ZrTa3Si2 (Fmm2) by DFT (PBEsol) (remark: without LO-TO splitting) → highest zone-center phonon 424 cm-1
CGe2Si2 (R3m) by DFT (PBEsol) (remark: without LO-TO splitting) → highest zone-center phonon 710 cm-1
Tl2Ga2Se3Te (R3m), +2.4% equibiaxial strain in (0001) by DFT-LDA (remark: without LO-TO splitting) → highest zone-center phonon 275 cm-1
In2Al2NP3 (Amm2), -4.5% equibiaxial strain in (001) by GFN1-xTB (tight binding) (remark: without LO-TO splitting) → highest zone-center phonon 426 cm-1